P63/mmc WSe2(0001) on P63mc GaN(11-20), fit 3 was studied in r²SCAN+rVV10, where its W_sep equals 0.370 J/m^2, its minimum atom–atom distance between film and substrate equals 3.16 Å and its interfacial dipole equals -0.299 eV.
Within r²SCAN with HSE06 band edges, In3Ca in contact with amorphous Al2O3 (remark: a learned potential made the glass; doubtful) is found to have an E_F − E_v at the interface of 4.92 eV.
Within r²SCAN+rVV10 with HSE06 band edges, a cubic TaN(100)/anti-K2NiF4-type Ca4Bi2O(001) stack (remark: this method failed a lab check: a barrier's change between two metals on one substrate) is found to have an E_c − E_F at the interface of 0.489 eV and an E_F − E_v at the interface of 0.434 eV.
Pmmn Cu3Sn(001) on P63/mmc Ru(10-10) was studied in r²SCAN+rVV10, where its W_sep equals 4.22 J/m^2, its minimum atom–atom distance between film and substrate equals 2.67 Å and its Φ(Cu3Sn) − Φ(Ru) equals -0.183 eV.
the rhombohedral Ba3As2O8(01-12)/cubic ZnSe(110) heterojunction was studied in r²SCAN+rVV10 with HSE06 band edges, where its hole barrier from Ba3As2O8 into ZnSe equals -2.85 eV and its electron barrier from ZnSe into Ba3As2O8 equals 1.08 eV.
the interface between Cu(111) and orthorhombic perovskite-structured LaScO3(010) was studied in r²SCAN+rVV10, where its interface distance d_int equals 1.78 Å.
Within r2SCAN meta-GGA, the V3Ge/Ge(111) interface is found to have a γ_int of 1.02 J/m^2.
Within r²SCAN+rVV10, tetragonal HgCdTe2(001) [zincblende (100)] on an orthorhombic Ca2Ge(100) substrate is found to have a W_sep of 1.19 J/m^2, a minimum atom–atom distance between film and substrate of 2.53 Å and an interfacial dipole of 1.57 eV.
the cubic PtP2(100)/cubic Ge(100) heterojunction was studied in r²SCAN+rVV10 with HSE06 band edges, where its hole barrier from PtP2 into Ge equals -0.665 eV and its electron barrier from Ge into PtP2 equals 0.421 eV.
Within r²SCAN+rVV10, rhombohedral SrSn2As2(0001) on an InSe(0001) [P63/mmc] substrate is found to have a minimum atom–atom distance between film and substrate of 3.81 Å and an interfacial dipole of -0.502 eV.
Within r²SCAN+rVV10, cubic BaF2(111) on a rhombohedral SnSb2Te4(0001) substrate, fit 2 is found to have a W_sep of 0.220 J/m^2, a minimum atom–atom distance between film and substrate of 3.11 Å and an interfacial dipole of 0.0605 eV.
R-3m PdCoO2(01-15) on R-3m Bi2Se3(0001) was studied in r²SCAN+rVV10 with HSE06 band edges (remark: this method failed a lab check: a barrier's change between two metals on one substrate), where its E_F − E_v at the interface equals 0.676 eV.